First-principles data

indium zinc oxide (amorphous, 1 In per 1 Zn), O atom (bonded to 3 In and 1 Zn; 3.83 Å from the defect) (the higher in coupling of 2 such) at an O vacancy (charge +2; the missing O was bonded to 4 In; nearest metals In at 1.8 Å, In at 2.3 Å, In at 2.7 Å, In at 2.7 Å and In at 3.4 Å) by HSE06 on r2SCAN geometries (remark: such values missed their lab check; a learned potential made the glass; the structure isn't a minimum in HSE06; includes a lasting rearrangement of the glass; the sign means little, as η is near 1) → quadrupole coupling C_Q of ¹⁷O 2.22 MHz
otherwise bare Si(001)-(2×1), reaction AlCl2* → AlCl* + Cl* (decomposition of an adsorbed fragment; the group's Cl moves to a surface Si atom that is two bonds from its site, and its Al atom bonds to a surface Si atom that is three or more bonds from its site) at the two atoms of one dimer (Si-AlCl2 and Si-Cl), A = 2.36 nm² per surface cell by r2SCAN+rVV10 (remark: not checked against measurements; the initial surface has a lower form; the surface rearranged as it relaxed) → reaction energy -0.02 eV, reaction energy (to the product, at the best site found) -0.76 eV
CH3C(CH2)CHC(CH2)(CH3)O(a) → CH3C(CH)CH2(a) + CH3C(CH2)O(a) on the ruthenium (10-15) surface by rev-vdW-DF2 (remark: not checked against measurements) → reaction energy (each species adsorbed separately) -0.75 eV
4H-SiC (space group #186), F substitutional on C adjacent to a B substitutional on C, 4H polytype, charge +2, Cs symmetry, local vibrational mode: the highest of 2, mainly a stretch of Si-B by RPBE at r2SCAN's lattice (remark: may lie within the host's longitudinal optical band) → harmonic wavenumber 980 cm-1
nitrogen incorporated in place of oxygen in an amorphous In-Ga-O network (In-to-Ga ratio of 1 to 1), oxygen position formerly bound to gallium at 1.89, 1.92 and 2.20 Å and indium at 2.16 Å, Fermi level at the bottom of the conduction band, relative to half a molecule each of N2 and O2 by HISS (remark: a learned potential made the glass; not checked against measurements, and a related check on crystals missed; a single hole may be bound too weakly; one site in one model) → formation energy (charge 0) 5.05 eV
Hf0.75Zr0.25O2 in the polar orthorhombic phase (space group Pca2_1, No. 29) with uncompensated V_O on 1.56% of O sites, unstressed, a single quasi-random Hf24Zr8O63 supercell, uniform P reversal in which polar and spacer layers trade places by r2SCAN+rVV10 (remark: this method missed its lab check; another path to the same state is lower; real films switch at far lower fields) → intrinsic coercive field from the path's steepest slope (forward) 17.5 MV/cm, intrinsic coercive field from the path's steepest slope (backward) 16.6 MV/cm
one Re atom on unsupported monolayer h-BN with a four-atom pore (one N and its three neighbours missing) by rev-vdW-DF2 on r2SCAN+rVV10 geometries (remark: the same calculation in r2SCAN+rVV10 missed its lab check; a second code binds it more weakly) → binding energy (at its deepest site, against the free atom, positive if bound) 9.38 eV
gaseous BF2(OH)⁺, doublet, cation of: difluoro(hydroxy)borane by ωB97X-D3(BJ) → Hirshfeld charge on the B atom 0.56 e, Hirshfeld charge on each F atom -0.04 e, Hirshfeld charge on the hydroxo ligand 0.51 e, Hirshfeld spin population on the B atom 0.02, Hirshfeld spin population on each F atom 0.03, Hirshfeld spin population on the hydroxo ligand 0.92
about 10 Å of melt-quenched TiN sandwiched between fcc Al(111) contacts, lowest-energy of 3 small models, layers bottom-up, close-packed directions parallel, leads aligned by LAK + Landauer transport (remark: the same calculation in r2SCAN missed its lab check on sharp joins of pure metals; a learned potential made the glass; the film has reacted with the leads) → specific resistance 3.94 fΩ m², mean electron reflection probability 84.4 %, Landauer conductance per area 0.2141 ×10¹⁵ S/m²
orthorhombic HfZrO4 (space group #65), Ge substitutional on Zr by DD-RSH-CAM → emission width at 300 K (electron capture at charge +1) 0.78 eV
gas-phase dissociative electron attachment e⁻ + W(vinyl)Cl5 → W(vinyl)Cl4 + Cl⁻ by ωB97M-V//ωB97X-D3(BJ) (remark: not checked against measurements; far from the other functionals) → thermochemical threshold energy at 0 K -1.88 eV
wurtzite GaN (space group P63mc), Be migration by the vacancy mechanism, path: the lowest for long-range travel within one plane, on Ga's site, paired with a vacancy of Ga, charge -4 by HSE06 (remark: the pair may not be bound; not checked against measurements) → migration barrier 1.95 eV
sp²-bonded amorphous BN with a single K interstitial, εF = Eg/2, referenced to the VBM by r²SCAN (remark: not checked against measurements; the glass is a bond-switching model; the guest binds to a flaw of the glass in some cells) → most stable charge state 1 e
an isolated pair of neutral Co and I atoms, lowest electronic state found, the interaction energy over the bare nuclei's repulsion by scalar-relativistic r2SCAN (remark: not checked against measurements; r2SCAN's free Co atom has a configuration that isn't the lowest in CCSD(T)) → screening function (1.6 Å apart) 0.000664, screening function (1.8 Å apart) 0.000111, screening function (2 Å apart) -0.000173, screening function (2.2 Å apart) -0.000307
an N vacancy near the interface of Si3N4 on Si(001), 1.6 Å into the amorphous Si3N4 from interface 2, at a site bonded to 3 Si by HISS (remark: one site in one model; shallow levels aren't counted) → stable charge across the gap of Si 1 e
orthorhombic TiSi2 (space group #70), vacancy on the Si sublattice, lattice parameters ordered a < b < c by PBEsol + transition-state theory with r2SCAN vibrations (remark: the same calculation in r2SCAN missed its lab check on diffusion in compounds) → log10 of the defect's own diffusion coefficient in cm²/s at 300 °C (along a) -6.7
polar dissociation of an isolated MoO2ClBr molecule to MoOClBr⁺ and O⁻ by electron impact by ωB97M-V//ωB97X-D3(BJ) (remark: not checked against measurements) → thermochemical threshold energy at 0 K 13.50 eV
aqueous species Ga(C3H5NO2S)(H2O)3⁺, octahedral, singlet, ligand bound by 1 amine N, 1 carboxyl O and 1 thiol S; ligand, in any protonation state: L-cysteinate by B3LYP-D4/C-PCM with no outer waters → bond length from Ga to the ligand's carboxyl O 2.013 Å, bond length from Ga to the ligand's amine N 2.085 Å, bond length from Ga to the ligand's thiol S 2.316 Å, shortest bond length from Ga to water 2.059 Å, longest bond length from Ga to water 2.075 Å
an isolated pair of neutral Be and Tc atoms, lowest electronic state found by scalar-relativistic r2SCAN → energy of the next electron configuration found above the lowest (2 Å apart) 0.12 eV
interstitial H near the interface of Al2O3 on GaN(0001), 0.8 Å into the GaN from interface 2, the N face, (000-1), of GaN against Al2O3, bonded to 1 N at charge +1, bonded to 3 Al at charge -1 by HSE06 (remark: one site in one model; its depth differs with its charge) → net spin moment (charge state -1) 0.00 μB, length of the H atom's shortest bond, to Al (charge state -1) 1.634 Å, intrinsic atomic orbital (IAO) charge of the H atom (charge state -1) -0.31 e
amorphous organosilica (SiCOH) with a quarter of its siloxane linkages replaced by Si-CH2-Si (represented by Si32C16O48H32), reaction Si-O + HCl → Si-Cl + H-O of one molecule with one Si-O bond, scissile bond of 1.63 Å chosen to give a low-energy transition structure, attacked Si center bearing 3 O and 1 C, departing O 2-fold coordinated by Si with a bond angle of 130° by r2SCAN on r2SCAN+rVV10 geometries (remark: the same calculation in r2SCAN+rVV10 missed its lab check on reaction energies; the glass is a bond-switching model; the attacked bond doesn't fully break) → reaction energy (from the free gas and the empty glass, negative if favourable) 0.79 eV
pseudomorphic Ru on Cu(110), 1 monolayer by r2SCAN+rVV10 → work function 4.91 eV, shortest distance from the first layer to substrate Cu 2.55 Å, Bader charge per atom of the first layer -0.08 e, magnitude of the top layer's Hirshfeld spin moment per atom 0.68 μB, top layer's d-band centre relative to the Fermi level -1.26 eV
Ag on Ti's site in amorphous TiN, mean over sites by r²SCAN (remark: not checked against measurements; a learned potential made the glass) → substitution energy (against bulk Ag and bulk Ti) 4.22 eV
bare (111) face of copper, HfI4 adsorbed on a full inhibitor layer of ethanol (bound by EtOH → C2H5O* + ½ H2; 4.7 per nm²), less one molecule per cell,, A = 1.48 nm² per cell by optB88-vdW//r2SCAN+rVV10 (remark: not checked against measurements; the inhibitors move aside, over an unknown barrier) → molecular adsorption energy (negative if bound) -3.22 eV